Calculations on Ti3Ru2Al3 [Pmm2] with PBEsol (remark: doubtful: the run may have ended in a false, metastable or unconverged electronic or spin state) yield a largest spin moment on one atom of 0.006 μB.

Calculations on RbTl7Mn2O6 [C2/m] with r2SCAN yield a largest spin moment on one atom of 4.270 μB.

With HSE03, we obtain for NbMnLiO4 [No. 95] (remark: not the ground state) a largest spin moment on one atom of 4.137 μB.

With LDA, we obtain for PrLaCl6 [No. 174] a largest spin moment on one atom of 2.159 μB.

With PBEsol, we obtain for Cu5Pd5EuK [No. 35] a largest spin moment on one atom of 6.605 μB.

With r2SCAN, we obtain for AlFeBi2O6 [No. 123] (remark: doubtful) a largest spin moment on one atom of 3.693 μB.

Calculations on AgNiTi2F11 [C2/m] with PBE+U yield a largest spin moment on one atom of 1.860 μB.

With r2SCAN, we obtain for CoK2As2O7 [No. 113] a largest spin moment on one atom of 2.670 μB.

With PBE, we obtain for Mn8La3B6 [No. 69] a largest spin moment on one atom of 2.070 μB.

With PBEsol, we obtain for HfWTi2O8 [Imm2] (-2.4% uniaxial strain along [010], other dimensions held) a largest spin moment on one atom of 0.423 μB, an energy relative to the unstrained cell of 9.787 meV/atom and a uniaxial stress, positive in tension of -11.45 GPa.

With PBE+U, we obtain for Zn8NiMgO10 [No. 8] a largest spin moment on one atom of 1.810 μB.

Calculations on EuNi2As2 [I4/mmm] with PBE yield a largest spin moment on one atom of 6.474 μB.